triclinic Ca$_2$Mn$_7$F$_{18}$ (No. 2) by PBE+U => enthalpy of formation -3.19 eV per atom
NbV3O8 (Pmmm), +4.5% shear strain between [100] and [010] by PBE => density of states within about 0.4 eV of the Fermi energy 0.524 states/eV per atom, spin polarization ratio near the Fermi energy 86.33 %, largest local spin magnetic moment μ$_{spin}$ 1.277 Bohr magnetons
tetragonal TaNbO$_5$ (No. 107) by HSE06@PBE => calculated minimum direct band gap 3.175 eV
monoclinic CuP$_2$ (No. 14), under +1.5% shear between [010] and [001] by LDA (remark: doubtful) => electron effective mass 0.36 mₑ